compound; system; theory; remark; core-level Al 2p3/2 binding energy (from the vacuum level of the adsorbate-free surface, calibrated to one measured line) [eV]
a-Al2O3 with OH coverage of 7.2 nm⁻²; "surface Al atom (bonded to 3 O, and to N of the adsorbate; 0.7 Å below the adsorbate-free surface's top heavy atom) beside intact adsorbed NH, coverage 0.90 per nm²"; r2SCAN ΔSCF on r2SCAN+rVV10 geometries; "one small patch, and a learned potential made the glass; the surface is metastable, as it has a lower form; its calibration, in a metal, may not carry over; at best metastable, as a reacted form is lower; a bond of the surface opens"; 79.24